Simulation summary

Within r²SCAN+SOC, the La_V defect in L12 VRh₃ (1 in 8) (remark: doubtful: it includes the strain energy of another functional's geometry) is found to have a substitution energy of 0.81 eV.
Within rVV10, Cl substituting for Se (site 3 of 3) in Ta2PdSe6 (space group C2/m) (1 in 30) is found to have a substitution energy of -0.78 eV.
Within LDA, the Mg_In defect (5-fold site) in CaAg₂In₂ (space group Fmmm) (1 in 12) (remark: doubtful: it includes the strain energy of another functional's geometry) is found to have a substitution energy of 0.31 eV.
Within HISS, the (110) surface of SrAuBiSe₃ (space group P2₁/m) (10.8 Å film) is found to have a VBM depth below vacuum of 5.14 eV.